{"formula": "orthorhombic Lu3B5O12", "sg": "No. 53", "case": "V_O, Wyckoff site 4h, x = 0, y = 0.24, z = 0.07", "xc": "HSE06", "remark": "further charges may be stable", "(+2/0) level relative to the valence band maximum [eV]": 4.23, "(+2/0) level's depth below the conduction band minimum [eV]": 2.94}
{"formula": "monoclinic CdZnSe2", "sg": "No. 8", "case": "Se_Cd, site at 0 0 0, multiplicity 2, Wyckoff letter a", "xc": "r²SCAN+rVV10 with HSE06 band edges", "unpaired-electron count n_unp at a net charge of +2": 0.00, "unpaired-electron count n_unp at a net charge of +1": 1, "unpaired-electron count n_unp at a net charge of 0": 0.00, "unpaired-electron count n_unp at a net charge of -1": 1, "unpaired-electron count n_unp at a net charge of -2": 0.00}
{"formula": "monoclinic CsTa(PO4)2(001)", "sg": "No. 12", "case": "terminated by a half layer of Cs, with O beneath, from the bulk band edges", "xc": "HSE06", "ionization energy [eV]": 6.67}
{"formula": "monoclinic Sc6S5(131)", "sg": "No. 12", "case": "Sc6S5-terminated, with Sc6S5 beneath", "xc": "r²SCAN", "vacuum work function [eV]": 2.81}